DFT results

Task: estimate the rev-vdW-DF2 result for cyclo-CH₂CH₂CH₂CHCHCH adsorbed on W(110).
Answer: smallest bond length between C of the adsorbate and W of the surface 2.16 angstrom and r_max(C–C), adsorbate-internal bonds 1.54 angstrom